Calculated properties

Compound, Symmetry, Functional, Remark, Result
CaWF5, "C2/c, monoclinic", r²SCAN+U, -, elastic constant (C11) 155 GPa; elastic constant (C12) 15.3 GPa; elastic constant (C13) 56.3 GPa; elastic constant (C22) 151 GPa; elastic constant (C23) 55.7 GPa; elastic constant (C33) 106 GPa
C8H18O4S4, "C2/c, monoclinic", r²SCAN+rVV10, -, electron density of states mass 11 m_e; effective density of conduction states at 300 K 8.8e+20 per cm³; distance to the next conduction band 0.00 eV; hole mass 20 m_e; hole density of states mass 14 m_e; effective density of valence states at 300 K 1.4e+21 per cm³
TiV2, "I4/mmm, tetragonal", r²SCAN, -, largest spin moment within a sphere 1.78 μB
Sc3Zn4Si2, "P-62m, hexagonal", r²SCAN, -, volume 16.4 Å³/atom
K3DySc2Te6, "C2/m, monoclinic", HSE, 4f levels left out, theoretical band gap 1.67 eV
TlCrGeSe3, "P2_1/m, monoclinic", r²SCAN+rVV10, -, theoretical band gap 0.12 eV
BaGeSe2, Pmc21, r²SCAN+rVV10, -, mean Bader charge (Ba) 1.41 e; mean Bader charge (Ge) 0.56 e; mean Bader charge (Se) -0.99 e
Zr3MnIr2, "Cmmm, orthorhombic", r²SCAN, -, nearest neighbours (Zr–Mn) 2.76 Å; nearest neighbours (Zr–Ir) 2.83 Å